4H-SiC in P6_3mc, H interstitial migration, path: the lowest for long-range travel within one plane, charge -1; DFT-PBEsol (remark: a rival form or path lies close; not checked against measurements); ΔVm (> 0 if the migration barrier rises under compression): 2.2 Å^3; rate of change of the diffusion barrier with equibiaxial tensile strain in the (001) plane: -40 meV/%; lower limit over orientations of the slope of hopping barrier versus tensile strain, uniaxial loading along [100]: -34 meV/%; (∂Em/∂ε)_max over orientations, uniaxial stress along [100], tension positive: -6 meV/%
diamond cubic Si in Fd-3m, vacancy-mediated N diffusion on the Si sublattice, path: the lowest for long-range travel, charge 0; DFT-r2SCAN (remark: this method missed its lab check); ΔVm (> 0 if the migration barrier rises under compression): 13.0 Å^3; rate of change of the diffusion barrier with equibiaxial tensile strain in the (001) plane, lowest value over orientations: -129 meV/%; biaxial strain sensitivity of the activation energy for migration, (001) plane, tension positive, signed maximum over orientations: -81 meV/%; lower limit over orientations of the slope of hopping barrier versus tensile strain, uniaxial loading along [110]: -199 meV/%; (∂Em/∂ε)_max over orientations, uniaxial stress along [110], tension positive: 123 meV/%
m-HfO2, Zr interstitial migration, path: the lowest for long-range travel along one line, charge +4; DFT-HSE06 (remark: a rival form or path lies close; not checked against measurements); ΔVm (> 0 if the migration barrier rises under compression): 5.5 Å^3; rate of change of the diffusion barrier with equibiaxial tensile strain in the (001) plane: 47 meV/%; strain derivative of the migration barrier for uniaxial stress along [100] (tensile strain positive): -60 meV/%
2H-AlN, vacancy-mediated Y diffusion on the Al sublattice, path: the lowest for long-range travel within one plane, charge -3; DFT-r2SCAN (remark: a rival form or path lies close; not checked against measurements); ΔVm (> 0 if the migration barrier rises under compression): -0.2 Å^3; rate of change of the diffusion barrier with equibiaxial tensile strain in the (001) plane: 205 meV/%; lower limit over orientations of the slope of hopping barrier versus tensile strain, uniaxial loading along [100]: 7 meV/%; (∂Em/∂ε)_max over orientations, uniaxial stress along [100], tension positive: 180 meV/%